formula & case & theory & remark & result \\
\hline
amorphous form of InGaZnO$_{4}$ & In atom (bonded to 5 O; 3.72 Å from the defect) at an O vacancy holding one H (charge -1; as H on metal; the missing O was bonded to 1 In and 2 Ga; nearest metals Ga at 1.5 Å, Zn at 1.6 Å, Zn at 2.3 Å, Ga at 2.5 Å and Ga at 3.0 Å) & HSE06 on r2SCAN geometries & such values missed their lab check, which had only other elements; a learned potential made the glass; metals trap two of the electrons, and in HSE06 such forms are almost never as stable as charge +1 & ¹¹⁵In quadrupolar coupling constant C_Q 293 MHz \\
amorphous oxide with a metal composition of In:Ga:Zn = 10:1:1 & In atom (bonded to 5 O; to 6 O without the defect; 2.40 Å from the defect) at an O vacancy (charge +2; the missing O was bonded to 3 In; nearest metals In at 2.4 Å, In at 2.6 Å, In at 2.9 Å, In at 2.9 Å and Zn at 3.2 Å) & r²SCAN & such values missed their lab check, which had only other elements; a learned potential made the glass & ¹¹⁵In quadrupolar coupling constant C_Q -185 MHz; asymmetry η$_{Q}$ of the quadrupole coupling tensor 0.46 \\